First-principles data

Formula & Symmetry & Case & Method & Remark & Result \\
\hline
tetragonal TiHfZr2 & P4/mmm & - & HSE & - & bulk modulus 98 GPa \\
tetragonal Mg9InSn2 & P4/mmm & - & SevenNet-0 (machine-learned potential) & without LO-TO splitting & highest-frequency Γ mode without LO–TO splitting 205 cm-1 \\
MoCl6 & P-31m & at 1 GPa & PBE0 & - & calculated energy band gap 2.57 eV \\
NaLi2LaP2 & P-3m1 & - & GW (G0W0 from PBE) & - & calculated minimum direct band gap 1.673 eV \\